Simulation summary

Q: What does r2SCAN+rVV10 give for Nb3SI3Br3Cl (P3m1)?
A: The per-atom electron population of the occupied Nb(4d) states is 4.0, the niobium 4d band centre (filled states only, valence band top at zero) is -2.35 eV, the per-atom electron population of the occupied S(3p) states is 4.3, the sulfur 3p band centre (filled states only, valence band top at zero) is -3.26 eV, the per-atom electron population of the occupied I(5p) states is 5.2 and the iodine 5p band centre (filled states only, valence band top at zero) is -2.47 eV.

Q: What does r2SCAN+rVV10 give for C<sub>6</sub>H<sub>10</sub>O<sub>2</sub>S (Pnma, No. 62)?
A: The EFG tensor eigenvalue V<sub>zz</sub> for O is 11.8 ×10²¹ V/m², the O-site field-gradient asymmetry parameter is 0.09, the size of the O NMR quadrupolar coupling C<sub>Q</sub> is 7.29 MHz, the maximum oxygen nuclear quadrupole resonance (NQR) frequency is 2.18 MHz, the EFG tensor eigenvalue V<sub>zz</sub> for S is 1.33 ×10²¹ V/m² and the S-site field-gradient asymmetry parameter is 0.92.